DFT results

[MS1] BiAsTe2S [P2/m]: hole mass (harmonic mean over directions) = 0.290 m_e